Calculated properties

| compound | theory | remark | result |
|---|---|---|---|
| gas-phase reaction Co(OAc)3 → Co(OAc)2 + OAc | r2SCAN-D4//PBE0-D3(BJ) | not checked against measurements; the functionals disagree widely | bond dissociation enthalpy at 298 K 262.5 kJ/mol |
| elementary step CH2C(C)NH2* + * → CHC(C)NH2* + H* on Co(0001) | r2SCAN+rVV10//rev-vdW-DF2 | not checked against measurements | reaction energy (each species adsorbed separately) 0.04 eV |